Computed values

| crystal | symmetry | theory | remark | result |
|---|---|---|---|---|
| InGaPSb | No. 6 | rev-vdW-DF2 | - | calculated band gap 0.00 eV |
| CrMo₃Ru₂ | No. 166 | DFT (PBEsol) | without LO-TO splitting | highest zone-center phonon frequency 398 cm-1 |